Computed values

## rhombohedral germanium telluride, under biaxial strain of -2.4% in the (10-10) plane, other dimensions fixed
HSE06 results
calculated smallest direct gap: 0.851 eV